Calculations on Sb incorporated on the Ge sublattice in rutile germanium dioxide with DD-RSH-CAM yield a nearest-neighbor Sb-O distance (charge state +1) of 1.94 Å and an off-center displacement of Sb (charge state +1) of 0.00 Å.
Calculations on Sb incorporated on the Zr sublattice in ferroelectric orthorhombic zirconia with r2SCAN yield a nearest-neighbor Sb-O distance (charge state +1) of 1.96 Å, an off-center displacement of Sb (charge state +1) of 0.14 Å, a nearest-neighbor Sb-O distance (charge state -1) of 2.08 Å and an off-center displacement of Sb (charge state -1) of 0.16 Å.
With HSE06, we obtain for Sb incorporated on the Pb sublattice in tetragonal lead titanate (space group P4mm, No. 99) (remark: this charge state isn't settled) a nearest-neighbor Sb-O distance (charge state +3) of 2.02 Å, an off-center displacement of Sb (charge state +3) of 0.39 Å, a nearest-neighbor Sb-O distance (charge state +1) of 2.11 Å, an off-center displacement of Sb (charge state +1) of 0.36 Å, a nearest-neighbor Sb-O distance (charge state 0) of 2.09 Å and an off-center displacement of Sb (charge state 0) of 0.39 Å.
Calculations on Sb incorporated on the Ti sublattice in rutile titanium dioxide with DD-RSH-CAM yield a nearest-neighbor Sb-O distance (charge state +1) of 1.96 Å, an off-center displacement of Sb (charge state +1) of 0.00 Å, a nearest-neighbor Sb-O distance (charge state 0) of 1.95 Å and an off-center displacement of Sb (charge state 0) of 0.03 Å.
Calculations on Sb incorporated on the Ga sublattice in indium gallium zinc oxide (space group R3m, No. 160) with HSE06 yield a nearest-neighbor Sb-O distance (charge state +2) of 1.91 Å, an off-center displacement of Sb (charge state +2) of 0.01 Å, a nearest-neighbor Sb-O distance (charge state 0) of 2.09 Å and an off-center displacement of Sb (charge state 0) of 0.06 Å.
With r2SCAN, we obtain for Sb on Ta's site in Aurivillius-phase SrBi2Ta2O9 (space group Cmc21) (remark: this charge state isn't settled) a nearest-neighbor Sb-O distance (charge state +2) of 1.89 Å, an off-center displacement of Sb (charge state +2) of 0.27 Å, a nearest-neighbor Sb-O distance (charge state 0) of 1.93 Å, an off-center displacement of Sb (charge state 0) of 0.05 Å, a nearest-neighbor Sb-O distance (charge state -2) of 2.04 Å and an off-center displacement of Sb (charge state -2) of 0.13 Å.
Calculations on Sb incorporated on the La sublattice in A-type lanthanum oxide with DD-RSH-CAM yield a nearest-neighbor Sb-O distance (charge state +2) of 2.01 Å, an off-center displacement of Sb (charge state +2) of 0.25 Å, a nearest-neighbor Sb-O distance (charge state 0) of 2.01 Å and an off-center displacement of Sb (charge state 0) of 0.23 Å.
Calculations on Sb incorporated on the Sn sublattice in zinc orthostannate (space group P4_122, No. 91) with r2SCAN yield a nearest-neighbor Sb-O distance (charge state +1) of 1.96 Å and an off-center displacement of Sb (charge state +1) of 0.02 Å.